Relaxed structures from a DFT study of the etch step (*Si)3Si(CH3) + HCl(g) → (*Si)3SiCl + CH4(g) (HCl replacing CH3) on Si(111), with one CH3 on each top Si atom

They can include metastable forms, forms that only their symmetry keeps from distorting, and reference structures, such as a clean host or a free molecule. Many lattices were held, and may come from another functional. Learned potentials proposed many of the starting structures, and made any amorphous part.

A slab (9 C, 1 Cl, 37 H and 54 Si atoms), relaxed in r2SCAN+rVV10 with the first 27 atoms held:
101
Lattice="11.531 0 0 -5.7655 9.9861 0 0 0 27.5" pbc="T T F"
H 1.919 1.111 6
H 5.762 1.111 6
H 9.606 1.111 6
H -0.003 4.44 6
H 3.841 4.44 6
H 7.684 4.44 6
H -1.925 7.769 6
H 1.919 7.769 6
H 5.762 7.769 6
Si 1.922 1.11 7.495
Si 5.765 1.11 7.495
Si 9.609 1.11 7.495
Si 0 4.438 7.495
Si 3.844 4.438 7.495
Si 7.687 4.438 7.495
Si -1.922 7.767 7.495
Si 1.922 7.767 7.495
Si 5.766 7.767 7.495
Si 0 0 8.28
Si 3.844 0 8.28
Si 7.687 0 8.28
Si -1.922 3.329 8.28
Si 1.922 3.329 8.28
Si 5.766 3.329 8.28
Si -3.844 6.657 8.28
Si 0 6.657 8.28
Si 3.844 6.657 8.28
Si 0.001 0 10.626
Si 3.843 -0.001 10.627
Si 7.687 0 10.628
Si -1.922 3.329 10.627
Si 1.921 3.328 10.627
Si 5.766 3.328 10.626
Si -3.843 6.657 10.627
Si -0.002 6.659 10.627
Si 3.844 6.658 10.627
Si 0 2.219 11.41
Si 3.844 2.218 11.408
Si 7.688 2.218 11.413
Si -1.922 5.546 11.413
Si 1.921 5.548 11.408
Si 5.766 5.547 11.409
Si -3.844 8.876 11.411
Si 0.001 8.878 11.413
Si 3.845 8.877 11.41
Si -0.001 2.216 13.758
Si 3.843 2.216 13.755
Si 7.687 2.218 13.761
Si -1.92 5.547 13.761
Si 1.918 5.549 13.755
Si 5.772 5.551 13.756
Si -3.842 8.876 13.758
Si -0.001 8.878 13.762
Si 3.843 8.875 13.758
Si 1.921 1.109 14.547
Si 9.609 1.107 14.549
Si 3.846 4.441 14.526
Si 1.922 7.767 14.548
Si 5.767 7.769 14.549
Si 5.765 1.11 14.554
Si 0.001 4.434 14.551
Si 7.69 4.437 14.551
Si -1.921 7.766 14.551
C 3.841 4.428 16.438
C 1.919 1.108 16.45
C 5.763 1.115 16.461
C 9.611 1.111 16.454
C 0.005 4.44 16.457
C 7.687 4.439 16.456
C -1.92 7.768 16.456
C 1.924 7.769 16.454
C 5.766 7.765 16.455
H 2.536 0.298 16.849
H 10.218 0.293 16.849
H 0.907 0.982 16.843
H 8.597 0.996 16.848
H 2.311 2.047 16.847
H 10.018 2.048 16.844
H 4.451 3.594 16.8
H 8.293 3.619 16.85
H 2.816 4.306 16.801
H 6.673 4.323 16.848
H 0.429 5.37 16.845
H 4.246 5.357 16.847
H 8.093 5.375 16.849
H -1.313 6.948 16.848
H 2.531 6.949 16.847
H 6.369 6.942 16.847
H 0.911 7.655 16.849
H 4.751 7.655 16.846
H -1.511 8.703 16.848
H 2.332 8.704 16.844
H 6.176 8.697 16.85
H 6.363 0.291 16.855
H 4.749 1.009 16.857
H 6.18 2.047 16.852
H 0.595 3.61 16.855
H -1.01 4.345 16.852
H -2.933 7.654 16.85
H 3.494 3.619 18.686
Cl 3.156 2.946 19.726

A slab (9 C, 1 Cl, 37 H and 54 Si atoms), relaxed in r2SCAN+rVV10 with the first 27 atoms held:
101
Lattice="11.531 0 0 -5.7655 9.9861 0 0 0 27.5" pbc="T T F"
H 1.919 1.111 6
H 5.762 1.111 6
H 9.606 1.111 6
H -0.003 4.44 6
H 3.841 4.44 6
H 7.684 4.44 6
H -1.925 7.769 6
H 1.919 7.769 6
H 5.762 7.769 6
Si 1.922 1.11 7.495
Si 5.765 1.11 7.495
Si 9.609 1.11 7.495
Si 0 4.438 7.495
Si 3.844 4.438 7.495
Si 7.687 4.438 7.495
Si -1.922 7.767 7.495
Si 1.922 7.767 7.495
Si 5.766 7.767 7.495
Si 0 0 8.28
Si 3.844 0 8.28
Si 7.687 0 8.28
Si -1.922 3.329 8.28
Si 1.922 3.329 8.28
Si 5.766 3.329 8.28
Si -3.844 6.657 8.28
Si 0 6.657 8.28
Si 3.844 6.657 8.28
Si 0 0 10.626
Si 3.844 -0.001 10.627
Si 7.687 0 10.627
Si -1.922 3.328 10.627
Si 1.922 3.328 10.627
Si 5.765 3.328 10.627
Si -3.843 6.657 10.627
Si 0 6.657 10.628
Si 3.844 6.657 10.627
Si 0 2.218 11.41
Si 3.844 2.218 11.41
Si 7.687 2.219 11.412
Si -1.922 5.546 11.412
Si 1.923 5.547 11.41
Si 5.767 5.547 11.41
Si -3.843 8.876 11.41
Si 0.001 8.877 11.412
Si 3.844 8.876 11.41
Si 0 2.217 13.759
Si 3.844 2.217 13.758
Si 7.687 2.217 13.76
Si -1.922 5.545 13.76
Si 1.92 5.546 13.757
Si 5.766 5.547 13.758
Si -3.844 8.875 13.759
Si 0 8.877 13.76
Si 3.844 8.874 13.759
Si 1.923 1.107 14.548
Si 9.61 1.107 14.548
Si 0.001 4.435 14.548
Si 3.843 4.438 14.542
Si -1.921 7.765 14.547
Si 1.922 7.765 14.547
Si 5.766 7.765 14.548
Si 5.766 1.108 14.552
Si 7.688 4.436 14.551
C 3.853 4.434 16.447
C 1.924 1.113 16.453
C 5.764 1.11 16.457
C 9.612 1.11 16.454
C 0.005 4.439 16.454
C 7.689 4.438 16.457
C -1.92 7.768 16.453
C 1.924 7.767 16.453
C 5.768 7.767 16.454
H 10.216 0.288 16.846
H 0.912 0.995 16.848
H 8.598 1 16.847
H 10.024 2.045 16.842
H 2.327 2.052 16.841
H 0.608 3.617 16.848
H 4.476 3.618 16.823
H 8.293 3.615 16.848
H -1.009 4.331 16.849
H 2.845 4.302 16.849
H 0.418 5.374 16.842
H 4.254 5.37 16.844
H 8.102 5.372 16.847
H -1.315 6.946 16.845
H 2.525 6.943 16.846
H 6.37 6.944 16.847
H -2.934 7.656 16.846
H 0.909 7.66 16.846
H 4.754 7.659 16.847
H -1.51 8.703 16.843
H 2.338 8.701 16.843
H 6.181 8.701 16.844
H 2.536 0.298 16.851
H 6.373 0.293 16.852
H 4.751 0.992 16.85
H 6.167 2.047 16.851
H 6.676 4.328 16.852
Cl 3.889 2.752 19.569
H 3.923 2.465 20.815

A slab (9 C, 1 Cl, 37 H and 54 Si atoms), relaxed in r2SCAN+rVV10 with the first 27 atoms held:
101
Lattice="11.531 0 0 -5.7655 9.9861 0 0 0 27.5" pbc="T T F"
H 1.919 1.111 6
H 5.762 1.111 6
H 9.606 1.111 6
H -0.003 4.44 6
H 3.841 4.44 6
H 7.684 4.44 6
H -1.925 7.769 6
H 1.919 7.769 6
H 5.762 7.769 6
Si 1.922 1.11 7.495
Si 5.765 1.11 7.495
Si 9.609 1.11 7.495
Si 0 4.438 7.495
Si 3.844 4.438 7.495
Si 7.687 4.438 7.495
Si -1.922 7.767 7.495
Si 1.922 7.767 7.495
Si 5.766 7.767 7.495
Si 0 0 8.28
Si 3.844 0 8.28
Si 7.687 0 8.28
Si -1.922 3.329 8.28
Si 1.922 3.329 8.28
Si 5.766 3.329 8.28
Si -3.844 6.657 8.28
Si 0 6.657 8.28
Si 3.844 6.657 8.28
Si 0 0.001 10.626
Si 7.687 0 10.628
Si -1.923 3.329 10.627
Si 1.921 3.328 10.627
Si 5.766 3.327 10.627
Si -3.843 6.657 10.626
Si -0.001 6.659 10.628
Si 3.844 6.658 10.627
Si -1.922 9.984 10.627
Si -0.001 2.219 11.41
Si 3.844 2.217 11.408
Si 7.688 2.218 11.413
Si -1.922 5.548 11.412
Si 1.922 5.548 11.408
Si 5.766 5.547 11.409
Si -3.845 8.875 11.41
Si 0 8.878 11.413
Si 3.845 8.877 11.411
Si -0.002 2.216 13.758
Si 3.843 2.216 13.755
Si 7.686 2.218 13.761
Si -1.922 5.547 13.761
Si 1.916 5.55 13.756
Si 5.772 5.551 13.756
Si -3.842 8.875 13.758
Si -0.001 8.878 13.762
Si 3.844 8.876 13.76
Si 1.921 1.108 14.545
Si 0 4.435 14.549
Si 3.844 4.442 14.524
Si 1.922 7.768 14.549
Si 5.764 1.11 14.555
Si 9.608 1.108 14.551
Si 7.689 4.436 14.552
Si -1.921 7.766 14.552
Si 5.767 7.768 14.551
C 1.917 1.105 16.449
C 3.858 4.416 16.434
C 5.768 1.113 16.461
C 9.614 1.11 16.456
C 0.004 4.442 16.455
C 7.694 4.439 16.457
C -1.922 7.773 16.457
C 1.924 7.767 16.455
C 5.766 7.756 16.456
H 2.545 0.304 16.847
H 10.22 0.288 16.846
H 0.906 0.963 16.839
H 2.295 2.049 16.846
H 10.029 2.044 16.845
H 4.499 3.594 16.769
H 8.295 3.614 16.848
H 2.845 4.258 16.818
H 0.422 5.376 16.84
H 8.11 5.371 16.847
H 2.522 6.94 16.847
H 6.366 6.928 16.843
H 4.75 7.644 16.845
H -2.937 7.661 16.848
H 0.91 7.663 16.849
H -1.517 8.712 16.845
H 2.342 8.698 16.847
H 6.36 0.281 16.852
H 4.756 1.019 16.863
H 8.603 1 16.855
H 6.199 2.038 16.853
H 0.6 3.616 16.853
H -1.01 4.342 16.85
H 6.682 4.332 16.856
H 4.245 5.349 16.85
H -1.316 6.956 16.855
H 6.179 8.685 16.858
H 3.773 3.41 18.663
Cl 3.716 2.62 19.674

A slab (9 C, 1 Cl, 37 H and 54 Si atoms), relaxed in r2SCAN+rVV10 with the first 27 atoms held:
101
Lattice="11.531 0 0 -5.7655 9.9861 0 0 0 27.5" pbc="T T F"
H 1.919 1.111 6
H 5.762 1.111 6
H 9.606 1.111 6
H -0.003 4.44 6
H 3.841 4.44 6
H 7.684 4.44 6
H -1.925 7.769 6
H 1.919 7.769 6
H 5.762 7.769 6
Si 1.922 1.11 7.495
Si 5.765 1.11 7.495
Si 9.609 1.11 7.495
Si 0 4.438 7.495
Si 3.844 4.438 7.495
Si 7.687 4.438 7.495
Si -1.922 7.767 7.495
Si 1.922 7.767 7.495
Si 5.766 7.767 7.495
Si 0 0 8.28
Si 3.844 0 8.28
Si 7.687 0 8.28
Si -1.922 3.329 8.28
Si 1.922 3.329 8.28
Si 5.766 3.329 8.28
Si -3.844 6.657 8.28
Si 0 6.657 8.28
Si 3.844 6.657 8.28
Si 0 0 10.626
Si 3.843 -0.001 10.627
Si 7.687 0 10.628
Si -1.923 3.329 10.628
Si 1.921 3.328 10.627
Si 5.766 3.328 10.627
Si -3.843 6.658 10.627
Si -0.002 6.659 10.627
Si 3.844 6.658 10.627
Si 0 2.219 11.411
Si 3.844 2.218 11.409
Si 7.688 2.219 11.412
Si -1.922 5.547 11.412
Si 1.921 5.548 11.408
Si 5.767 5.548 11.409
Si -3.844 8.876 11.412
Si 0 8.878 11.412
Si 3.844 8.877 11.411
Si -0.001 2.217 13.759
Si 3.843 2.215 13.756
Si 7.686 2.217 13.761
Si -1.922 5.548 13.761
Si 1.917 5.55 13.756
Si 5.771 5.551 13.756
Si -3.843 8.877 13.76
Si -0.002 8.878 13.761
Si 3.843 8.876 13.76
Si -0.001 4.435 14.549
Si 3.844 4.441 14.526
Si 1.921 7.768 14.548
Si 5.766 7.768 14.55
Si 1.921 1.109 14.551
Si 5.765 1.109 14.555
Si 9.608 1.108 14.551
Si 7.689 4.436 14.551
Si -1.922 7.767 14.551
C 3.86 4.42 16.436
C 1.922 1.108 16.455
C 5.767 1.112 16.46
C 9.61 1.109 16.456
C 0.006 4.44 16.455
C 7.693 4.439 16.457
C -1.92 7.77 16.456
C 1.923 7.766 16.453
C 5.767 7.761 16.456
H 10.214 0.287 16.848
H 0.909 0.988 16.849
H 8.597 0.998 16.85
H 10.022 2.043 16.847
H 0.606 3.616 16.85
H 4.495 3.596 16.772
H 8.299 3.617 16.848
H 2.849 4.273 16.826
H 0.421 5.375 16.841
H 4.257 5.354 16.843
H 8.104 5.374 16.847
H -1.315 6.949 16.849
H 2.531 6.946 16.844
H 6.371 6.937 16.844
H 4.753 7.649 16.848
H 0.911 7.65 16.848
H -1.511 8.705 16.847
H 2.331 8.701 16.846
H 2.535 0.294 16.851
H 6.36 0.282 16.855
H 4.754 1.016 16.86
H 2.322 2.044 16.851
H 6.195 2.038 16.853
H -1.007 4.335 16.851
H 6.682 4.326 16.855
H -2.933 7.657 16.85
H 6.178 8.693 16.852
H 3.864 3.452 18.718
Cl 3.789 2.612 19.685
